[DFT-r2SCAN] Mg3Rh2Ag in P4/mmm: elastic constant (C11) = 158 GPa, elastic constant (C12) = 86.4 GPa, elastic constant (C13) = 71.1 GPa, elastic constant (C33) = 155 GPa, elastic constant (C44) = 61.2 GPa, elastic constant (C66) = 74.9 GPa
[DFT-r2SCAN] Y2In3Sn3 in Pmmm: elastic constant (C11) = 75.8 GPa, elastic constant (C12) = 55.0 GPa, elastic constant (C13) = 52.5 GPa, elastic constant (C22) = 84.6 GPa, elastic constant (C23) = 49.2 GPa, elastic constant (C33) = 84.8 GPa